With PET-OMat-S (machine-learned potential), we obtain for a (001) slab of MoFeP (Pnma) (d$_{slab}$ = 13.3 Å) a specific surface energy of 2.57 J/m^2. Experimentally, Ag (Fm-3m) has a mean surface energy of 1.14 J/m² (crystal-vapor). With PBEsol, we obtain for the (10-10) surface of 4H-Ag (P63/mmc) (7.6 Å film) (remark: doubtful: it includes the strain energy of another functional's geometry) a specific surface energy of 1.03 J/m^2. With PBEsol, we obtain for a (11$\bar{2}$0) slab of ordered In$_{0.5}$Ga$_{0.5}$P$_{0.5}$Sb$_{0.5}$ (P3m1) (d$_{slab}$ = 6.3 Å) a specific surface energy of 0.55 J/m^2. Calculations on the (11-20) surface of delafossite CuInO2 (R-3m) (5.0 Å film) with PBE yield a specific surface energy of 0.86 J/m^2. With PBE, we obtain for the (11-20) surface of SnCdTe2 (R-3m) (4.3 Å film) (remark: doubtful: it includes the strain energy of another functional's geometry) a specific surface energy of 0.08 J/m^2. Calculations on the (110) surface of NaH (Fm-3m) (6.8 Å film) with r2SCAN+D3(BJ) (remark: doubtful: it includes the strain energy of another functional's geometry) yield a specific surface energy of 0.64 J/m^2. Calculations on a (11$\bar{2}$0) slab of CoAg (P$\bar{6}$m2) (d$_{slab}$ = 5.3 Å) with r2SCAN (remark: doubtful: it includes the strain energy of another functional's geometry) yield a specific surface energy of 1.36 J/m^2. Calculations on a (11$\bar{2}$0) slab of ordered Cd$_{0.5}$Hg$_{0.5}$S$_{0.5}$Te$_{0.5}$ (R3m) (d$_{slab}$ = 4.4 Å) with PET-OMat-S+D3(BJ) (machine-learned potential) yield a specific surface energy of 0.27 J/m^2. Calculations on a (100) slab of Au$_3$In (I4/mmm) (d$_{slab}$ = 8.3 Å) with PBE (remark: doubtful: it includes the strain energy of another functional's geometry) yield a specific surface energy of 0.70 J/m^2. With SevenNet-0 (machine-learned potential), we obtain for a (001) slab of rutile hafnium dioxide (P4$_2$/mnm) (d$_{slab}$ = 19.4 Å) a specific surface energy of 1.77 J/m^2. With PBEsol, we obtain for a (010) slab of RbAlO$_2$ (rubidium aluminate) (Pna2$_1$) (d$_{slab}$ = 11.9 Å) (remark: doubtful: it includes the strain energy of another functional's geometry) a specific surface energy of 1.15 J/m^2. In experiments on NaCl (Fm-3m), the surface energy is 0.3 J/m² (experimental). With PBEsol, we obtain for a (110) slab of halite (common salt) (d$_{slab}$ = 7.9 Å) a specific surface energy of 0.35 J/m^2. With PBE, we obtain for a (11$\bar{2}$0) slab of TaWMo (P3m1) (d$_{slab}$ = 4.5 Å) a specific surface energy of 2.85 J/m^2. Calculations on the (100) surface of WAs2 (C2/m) (8.0 Å film) with CHGNet 0.3.0 (machine-learned potential) yield a specific surface energy of 0.64 J/m^2. Calculations on a (11$\bar{2}$0) slab of ordered PbSe$_{0.8}$Te$_{0.2}$ (R$\bar{3}$m) (d$_{slab}$ = 4.4 Å) with PBEsol yield a specific surface energy of 0.27 J/m^2. With optB88-vdW, we obtain for a (10$\bar{1}$0) slab of AlInO$_3$ (P6$_3$/mmc) (d$_{slab}$ = 5.6 Å) (remark: doubtful: it includes the strain energy of another functional's geometry) a specific surface energy of 1.07 J/m^2.